Simulation summary

With PBEsol on r2SCAN geometries, we obtain for one impact of a neutral 50 eV Ar atom on Si(100)-(2×1):Cl with one Cl per dimer Si atom (incident at 75° from the normal, on a line that passes 0.97 Å from Cl 1.9 Å above the top and 0.70 Å from Cl 1.9 Å above the top, slab at 0 K, at the moment of the greatest force on the projectile) (remark: not checked against measurements; one trajectory, not a mean) a potential energy (relative to the slab at rest and the projectile far away) of 5.80 eV. Calculations on one impact of a neutral 25 eV He atom on pristine W(100) (incident along the normal, on a line that passes 0.35 Å from W 1.5 Å below the top and 1.87 Å from W 3.1 Å below the top, slab at 0 K, at the moment of the greatest force on the projectile) with r2SCAN+rVV10 on r2SCAN geometries (remark: not checked against measurements; one trajectory, not a mean) yield a potential energy (relative to the slab at rest and the projectile far away) of 21.61 eV. With PBEsol on r2SCAN geometries, we obtain for one impact of a neutral 25 eV H atom on pristine Ru(0001) (θ_i = 0° from the normal, aim point 0.1 Å off the topmost Ru, impact parameter b = 0.10 Å (top Ru) and 1.48 Å (Ru, 2.0 Å deep), T_slab = 0 K, at peak projectile force F_max) (remark: not checked against measurements; the pseudopotentials make the closest collision's repulsion too high; one trajectory, not a mean; leaves out the loss to the electrons, which may be larger) a potential energy (relative to the slab at rest and the projectile far away) of 24.74 eV. Calculations on one impact of a neutral 25 eV H atom on fluorinated monoclinic HfO₂(-111) with 18.3 × 10¹⁴ F atoms/cm² (incident along the normal, aimed at a point 0.1 Å from the highest Hf atom, on a line that passes 0.54 Å from F 1.8 Å above the top and 0.10 Å from Hf at the top, slab at 0 K, at the moment of the greatest force on the projectile) with PBEsol on r2SCAN geometries (remark: not checked against measurements; one trajectory, not a mean) yield a potential energy (relative to the slab at rest and the projectile far away) of 11.54 eV. With RPBE on r2SCAN geometries, we obtain for one impact of a neutral 6.8 eV Xe atom on bare Pt(111) (incident at 45° from the normal, on a line that passes 1.61 Å from Pt at the top and 0.84 Å from Pt at the top, slab at 0 K, at the moment of the greatest force on the projectile) (remark: not checked against measurements; one trajectory, not a mean) a potential energy (relative to the slab at rest and the projectile far away) of 2.98 eV. Calculations on one impact of a neutral 25 eV Ar atom on pristine Cu(111) (incident along the normal, aimed at a point 0.1 Å from the middle of the widest gap between the top atoms, on a line that passes 1.36 Å from Cu at the top and 1.47 Å from Cu at the top, slab at 0 K, at the moment of the greatest force on the projectile) with RPBE on r2SCAN geometries (remark: not checked against measurements; one trajectory, not a mean) yield a potential energy (relative to the slab at rest and the projectile far away) of 14.48 eV. Calculations on one impact of a neutral 25 eV Ar atom on amorphous SiO2 with 1.4 free OH per nm² (incident along the normal, aimed at a point 0.1 Å from the middle of the widest gap between the top atoms, on a line that passes 0.78 Å from O 3.4 Å below the top and 1.48 Å from Si 3.7 Å below the top, slab at 0 K, at the moment of the greatest force on the projectile) with r2SCAN+rVV10 on r2SCAN geometries (remark: not checked against measurements; one trajectory, not a mean; a learned potential made the glass) yield a potential energy (relative to the slab at rest and the projectile far away) of 7.96 eV. Calculations on one impact of a neutral 35 eV Ar atom on pristine Mo(110) (incident along the normal, on a line that passes 0.87 Å from Mo at the top and 0.84 Å from Mo 2.1 Å below the top, slab at 0 K, at the moment of the greatest force on the projectile) with r2SCAN+rVV10 on r2SCAN geometries (remark: not checked against measurements; one trajectory, not a mean) yield a potential energy (relative to the slab at rest and the projectile far away) of 19.02 eV. Calculations on one impact of a neutral 35 eV Ar atom on single layer of MoS₂ (incident along the normal, aimed at a point 0.1 Å from the middle of the widest gap between the top atoms, on a line that passes 1.73 Å from S at the top and 1.87 Å from S at the top, slab at 0 K, at the moment of the greatest force on the projectile) with RPBE on r2SCAN geometries (remark: not checked against measurements; one trajectory, not a mean) yield a potential energy (relative to the slab at rest and the projectile far away) of 12.24 eV. Calculations on one impact of a neutral 50 eV Ar atom on rearranged form of amorphous Si3N4 with NH2 and NH (incident along the normal, on a line that passes 1.12 Å from N 4.2 Å below the top and 0.41 Å from Si 5.2 Å below the top, slab at 0 K, at the moment of the greatest force on the projectile) with r2SCAN+rVV10 on r2SCAN geometries (remark: not checked against measurements; one trajectory, not a mean; a learned potential made the glass) yield a potential energy (relative to the slab at rest and the projectile far away) of 19.91 eV. With PBEsol on r2SCAN geometries, we obtain for one impact of a neutral 36 eV Ar atom on (0001) graphite surface (incident along the normal, aimed at a point 0.1 Å from the highest C atom, on a line that passes 0.10 Å from C at the top and 1.36 Å from C at the top, slab at 0 K, at the moment of the greatest force on the projectile) (remark: not checked against measurements; one trajectory, not a mean) a potential energy (relative to the slab at rest and the projectile far away) of 17.23 eV. Calculations on one impact of a neutral 25 eV Ar atom on pristine (100)-oriented Si₀.₅Ge₀.₅ surface with p(2×2)-ordered asymmetric dimers (incident along the normal, aimed at a point 0.1 Å from the highest Si atom, on a line that passes 0.10 Å from Si 0.9 Å below the top and 1.97 Å from Ge 3.1 Å below the top, slab at 0 K, at the moment of the greatest force on the projectile) with PBEsol on r2SCAN geometries (remark: not checked against measurements; one trajectory, not a mean) yield a potential energy (relative to the slab at rest and the projectile far away) of 11.96 eV. With r2SCAN+rVV10 on r2SCAN geometries, we obtain for one impact of a neutral 35 eV Ar atom on bare MgO(100) (incident along the normal, on a line that passes 1.09 Å from O at the top and 1.11 Å from Mg at the top, slab at 0 K, at the moment of the greatest force on the projectile) (remark: not checked against measurements; one trajectory, not a mean) a potential energy (relative to the slab at rest and the projectile far away) of 14.34 eV.